| compound | case | functional | remark | result |
|---|---|---|---|---|
| (001)-oriented polar orthorhombic Hf₀.₅Zr₀.₅O₂ (space group Pca2_1) between short-circuited (110)-oriented tungsten electrodes | 8 cation planes thick, ordered alloy, bcc W strained to fit the film, abrupt single-domain model, polarization counted from cubic fluorite, with 1/2 O added and 1/2 H added for each outermost cation at its top interface | LDA on r2SCAN+rVV10 geometries | not checked against measurements | difference between the polarities in the two interfaces' mean electron barrier (polarized up minus down) -0.15 eV; energy difference between the polarities (polarized up minus down) -0.01 J/m² |
| wurtzite Al₀.₆₇Sc₀.₃₃N(0001) thin-film capacitor with its top and bottom Al(111) electrodes shorted together | 8 cation planes thick, ordered alloy with zigzag chains of the rarer cation, fcc Al strained to fit the film, abrupt single-domain model, with 1/3 N removed for each outermost cation at its top interface | LDA on r2SCAN+rVV10 geometries | not checked against measurements; an electrode reconstructed; a band edge may be pinned at the Fermi level | difference between the polarities in the two interfaces' mean electron barrier (polarized up minus down) -0.22 eV |